First-principles data

Crystal, Theory, Result
H|Ge1Si1|H at −1% strain with 8.5×10¹² holes per cm², "Our DFT code (LDA, charged gate)", Stark shift of the gap 51 meV
H|Si1Ge1|CH3 at +1% strain with 5×10¹² holes per cm², "VASP (PBE, rigid bands)", Stark shift of the gap -44 meV
H|Si4Ge1Si1|F with 6×10¹² holes per cm², r2SCAN, Stark shift of the gap -205 meV
CN|Si4|H at −0.48% strain with 6×10¹² holes per cm², "VASP (PBE, rigid bands)", Stark shift of the gap -18 meV; gate voltage -4.78 V; capacitance-equivalent thickness 1.91 nm
thin H–Ge5Si1–H layer compressed by 1% and holding 5×10¹² holes per square centimeter, r2SCAN, Stark shift of the gap -22 meV; gate voltage -0.0998 V; capacitance-equivalent thickness 1.89 nm
H–Si6–CH3 (n_s = 1.2×10¹³ cm⁻²), "VASP (PBE, rigid bands)", Stark shift of the gap -105 meV; gate voltage 1.74 V; capacitance-equivalent thickness 1.86 nm
H/Si2Ge2Si2/CH3 slab with −3% strain and hole doping of 16.5×10¹² cm⁻², "VASP (PBE, rigid bands)", Stark shift of the gap -51 meV
1.5% compressively strained Cl–Si3–Br film with a sheet hole concentration of 20×10¹² cm⁻², "VASP (PBE, rigid bands)", Stark shift of the gap -34 meV